{"formula": "rutile tin dioxide", "sg": "P42/mnm, tetragonal", "case": "H(i), charge +1, atom: Sn with 6 O at 2.02 to 2.21 Å, 2.6 Å from the defect", "xc": "HSE06 ΔSCF on r²SCAN geometries", "remark": "such values missed their lab check, which had only other elements", "core-level Sn 3d binding-energy shift (relative to the perfect crystal) [eV]": 0.63}